Formula, Space group, Method, Average distance from the V site to its 6 nearest neighbors [Å]
vanadium titanium zirconium nitride VTi2ZrN4, #10, DFT (PBEsol), 2.141
vanadium molybdenum nitride VMo3N4, #10, r2SCAN meta-GGA, 2.103
Ta5VC6, C2/m, DFT (PBEsol), 2.172